| Formula | Symmetry | System | Method | Remark | E_f [eV] |
|---|---|---|---|---|---|
| Fe5Pt3 | Cmmm | neutral Fe-on-Pt antisite (next to 8 Fe and 4 Pt), 32-atom cell, Pt-rich | DFT (LDA) | doubtful: it includes the strain energy of another functional's geometry | 1.11 |
| TiRhAl5 | P4/mmm | neutral point defect V_{Ti}, relative to the pure elements, supercell of 28 atoms | hybrid DFT (HSE06) | doubtful: it includes the strain energy of another functional's geometry | 1.53 |
| Fr3As | P63/mmc | neutral O interstitial, 24-atom cell, from the pure elements | r²SCAN+D4 | - | -1.79 |
| Nb3Cu | P4/nmm | neutral Cu-on-Nb antisite (next to 1 Cu and 13 Nb), 32-atom cell, Cu-rich | r²SCAN+SOC | doubtful: it includes the strain energy of another functional's geometry | 0.69 |
| Ta2V3Mo | R-3m | neutral point defect Ta_{V}, relative to the pure elements, supercell of 24 atoms | MACE-MPA-0 (machine-learned potential) | - | 0.65 |
| ordered Sn0.0625Ge0.875Si0.0625 | R3m | neutral point defect H_{i}, relative to the pure elements, supercell of 48 atoms | r²SCAN+rVV10 | doubtful: it includes the strain energy of another functional's geometry | 1.54 |
| TaMo3S7Se | P3m1 | neutral point defect Se_{S} (site 3 of 7), relative to the pure elements, supercell of 48 atoms | HSE06+D3(BJ) | doubtful: it includes the strain energy of another functional's geometry | 0.55 |
| Nb14WRh | Cmmm | neutral C interstitial, 32-atom cell, from the pure elements | DFT (LDA) | doubtful: it includes the strain energy of another functional's geometry | -0.81 |
| Hf8Ga2C3N3 | P-3m1 | neutral point defect C_{i}, relative to the pure elements, supercell of 48 atoms | r²SCAN+D3(BJ)-ATM | - | 2.01 |
| IrPt3Ge4 | Pm | neutral point defect V_{Pt} (site 1 of 3), relative to the pure elements, supercell of 32 atoms | DFT (r2SCAN) | - | 1.28 |
| Sr2Cu2SSeF2 | P4mm | neutral point defect S_{Cu}, relative to the pure elements, supercell of 32 atoms | DFT (r2SCAN) | - | 1.71 |
| LaRu2GeSi | I4mm | neutral La vacancy, 25-atom cell, from the pure elements | DFT (r2SCAN) | - | 5.02 |
| MnCr2GeS6 | R3 | neutral point defect H_{i}, relative to the pure elements, supercell of 30 atoms | SCAN+rVV10 | doubtful: it includes the strain energy of another functional's geometry | 0.26 |
| Ca2Cu3Ga | P63/mmc | neutral Ga vacancy, 36-atom cell, from the pure elements | DFT (PBEsol) | - | 2.16 |
| Sr6Sn2O | P21/c | neutral point defect V_{Sr} (site 3 of 3), relative to the pure elements, supercell of 36 atoms | DFT (r2SCAN) | doubtful | 0.74 |
| Co2N | Pbcn | neutral point defect V_{N}, 24-atom cell, N-rich growth conditions | DFT (r2SCAN) | doubtful: it includes the strain energy of another functional's geometry | -0.19 |